Simulation summary

| Compound | Case | Functional | Remark | Result |
|---|---|---|---|---|
| an isolated pair of neutral Cd and Sn atoms | lowest electronic state found, the interaction energy over the bare nuclei's repulsion | scalar-relativistic r2SCAN | not checked against measurements | φ(r = 0.8 Å) 0.0155; φ(r = 0.9 Å) 0.0110; φ(r = 1 Å) 0.00798; φ(r = 1.1 Å) 0.00576; φ(r = 1.2 Å) 0.00406; φ(r = 1.3 Å) 0.00283 |
| neutral Si atom interacting with a neutral Sr atom in vacuum | state: lowest found, ratio: interaction energy / unscreened nuclear repulsion energy | scalar-relativistic r2SCAN | not checked against measurements | φ(r = 1.8 Å) 0.00105; φ(r = 2 Å) 0.000480; φ(r = 2.2 Å) 4.48e-05; φ(r = 2.4 Å) -0.000276; φ(r = 2.6 Å) -0.000544 |
| neutral Rh atom interacting with a neutral Hg atom in vacuum | state: lowest found, ratio: interaction energy / unscreened nuclear repulsion energy | scalar-relativistic r2SCAN | not checked against measurements | φ(r = 0.9 Å) 0.00789; φ(r = 1 Å) 0.00550; φ(r = 1.1 Å) 0.00390; φ(r = 1.2 Å) 0.00277; φ(r = 1.3 Å) 0.00196; φ(r = 1.4 Å) 0.00138 |
| an isolated pair of neutral In and Xe atoms | lowest electronic state found, the interaction energy over the bare nuclei's repulsion | scalar-relativistic r2SCAN | not checked against measurements | φ(r = 2.4 Å) 0.000138; φ(r = 2.6 Å) 7.42e-05; φ(r = 2.8 Å) 3.72e-05; φ(r = 3 Å) 1.64e-05; φ(r = 3.25 Å) 3.34e-06; φ(r = 3.5 Å) -2.07e-06 |
| neutral C atom interacting with a neutral Hf atom in vacuum | state: lowest found, ratio: interaction energy / unscreened nuclear repulsion energy | scalar-relativistic r2SCAN | not checked against measurements; lacks spin-orbit coupling, which matters here | φ(r = 1.4 Å) 3.56e-05; φ(r = 1.5 Å) -0.000580; φ(r = 1.6 Å) -0.000997 |
| an isolated pair of neutral Rh and Bi atoms | lowest electronic state found, the interaction energy over the bare nuclei's repulsion | scalar-relativistic r2SCAN | not checked against measurements | φ(r = 0.9 Å) 0.00836; φ(r = 1 Å) 0.00592; φ(r = 1.1 Å) 0.00422 |
| an isolated pair of neutral K and Br atoms | lowest electronic state found, the interaction energy over the bare nuclei's repulsion | scalar-relativistic r2SCAN | not checked against measurements | φ(r = 0.2 Å) 0.252; φ(r = 0.25 Å) 0.193; φ(r = 0.3 Å) 0.150; φ(r = 0.35 Å) 0.121; φ(r = 0.4 Å) 0.0997; φ(r = 0.45 Å) 0.0811 |
| neutral H atom interacting with a neutral Ba atom in vacuum | state: lowest found, ratio: interaction energy / unscreened nuclear repulsion energy | scalar-relativistic r2SCAN | not checked against measurements | φ(r = 0.6 Å) 0.0685; φ(r = 0.7 Å) 0.0503; φ(r = 0.8 Å) 0.0365; φ(r = 0.9 Å) 0.0264; φ(r = 1 Å) 0.0189; φ(r = 1.1 Å) 0.0133 |
| neutral V atom interacting with a neutral Ga atom in vacuum | state: lowest found, ratio: interaction energy / unscreened nuclear repulsion energy | scalar-relativistic r2SCAN | not checked against measurements; r2SCAN's free V atom has a configuration that isn't the lowest in CCSD(T) | φ(r = 1.5 Å) 0.00152; φ(r = 1.6 Å) 0.00103; φ(r = 1.8 Å) 0.000311; φ(r = 2 Å) -9.59e-05; φ(r = 2.2 Å) -0.000308 |
| an isolated pair of neutral Tc and Ba atoms | lowest electronic state found, the interaction energy over the bare nuclei's repulsion | scalar-relativistic r2SCAN | not checked against measurements | φ(r = 0.8 Å) 0.0151; φ(r = 0.9 Å) 0.0108; φ(r = 1 Å) 0.00767 |
| neutral Ga atom interacting with a neutral Pb atom in vacuum | state: lowest found, ratio: interaction energy / unscreened nuclear repulsion energy | scalar-relativistic r2SCAN | not checked against measurements; lacks spin-orbit coupling, which matters here | φ(r = 1.8 Å) 0.000241; φ(r = 2 Å) 5.75e-05; φ(r = 2.2 Å) -5.73e-05; φ(r = 2.4 Å) -0.000122 |
| an isolated pair of neutral Ca and Se atoms | lowest electronic state found, the interaction energy over the bare nuclei's repulsion | scalar-relativistic r2SCAN | not checked against measurements | φ(r = 0.25 Å) 0.191; φ(r = 0.3 Å) 0.149; φ(r = 0.35 Å) 0.120; φ(r = 0.4 Å) 0.0986; φ(r = 0.45 Å) 0.0794; φ(r = 0.5 Å) 0.0634 |